{"formula": "Sc2Rh3Au3", "sg": "Pmmm", "xc": "r2SCAN meta-GGA", "N(EF) including spin-orbit coupling [per eV per atom]": 0.82}